* MnCoNi6 (P4/mmm): PBEsol average DOS within approximately ±0.4 eV of the Fermi level 1.210 states/eV per atom, electron spin polarization in an energy window around EF -43.89 %, largest single-site spin moment (m_max) 3.232 Bohr magnetons
* PtMo3Se8 (Pmm2): rVV10 average DOS within approximately ±0.4 eV of the Fermi level 0.367 states/eV per atom
* Pt3NaB (P6/mmm), Pd on the Pt site (PdPt), site fraction 1/18: r2SCAN+D3(BJ)-ATM average DOS within approximately ±0.4 eV of the Fermi level 0.271 states/eV per atom
* rock-salt TiN (Fm-3m), C substituting for N, 1 in 16: LDA average DOS within approximately ±0.4 eV of the Fermi level 0.406 states/eV per atom
* ordered W0.5Mo0.5Ge0.5Si1.5 (P4mm): PW91 average DOS within approximately ±0.4 eV of the Fermi level 0.140 states/eV per atom
* Ru3PbO8 (Cmmm), neutral native O interstitial (O_i), periodic cell with 24 atoms: PBE average DOS within approximately ±0.4 eV of the Fermi level 0.627 states/eV per atom
* Al8Mo3 (C2/m), Ge on the Al site (GeAl) (site 1 of 4), site fraction 1/24: PBEsol average DOS within approximately ±0.4 eV of the Fermi level 0.234 states/eV per atom
* beta-Nb2N, neutral N vacancy (VN) (site 2 of 2), periodic cell with 27 atoms: PBE average DOS within approximately ±0.4 eV of the Fermi level 0.501 states/eV per atom
* Nb2Se3 (P-1), neutral native Se interstitial (Se_i), periodic cell with 30 atoms: r2SCAN average DOS within approximately ±0.4 eV of the Fermi level 0.396 states/eV per atom
* CSi3 (P3m1), As on the Si site (AsSi) (site 6 of 6), site fraction 1/24: PBE average DOS within approximately ±0.4 eV of the Fermi level 0.186 states/eV per atom
* ordered Al0.5Ga0.5As (P4/mmm): RPBE average DOS within approximately ±0.4 eV of the Fermi level 0.474 states/eV per atom
* Cu2ThSi2 (I4/mmm), Sr on the Th site (SrTh), site fraction 1/5: r2SCAN+D3(BJ)-ATM average DOS within approximately ±0.4 eV of the Fermi level 0.239 states/eV per atom
* HfWO5 (Pm), N substituting for O (site 2 of 5), 20% N: PW91 (remark: doubtful) average DOS within approximately ±0.4 eV of the Fermi level 0.565 states/eV per atom
* GaV6Si (Pm-3): PBE (remark: doubtful) average DOS within approximately ±0.4 eV of the Fermi level 1.292 states/eV per atom, electron spin polarization in an energy window around EF -8.44 %
* WVN2 (Imm2), Ni on the vanadium site (Ni_V), site fraction 1/8: PBEsol average DOS within approximately ±0.4 eV of the Fermi level 0.415 states/eV per atom
* Ge4Si3C (Pm), Sb on the Ge site (SbGe) (site 2 of 4), doped with 6.25% antimony: PBE average DOS within approximately ±0.4 eV of the Fermi level 0.173 states/eV per atom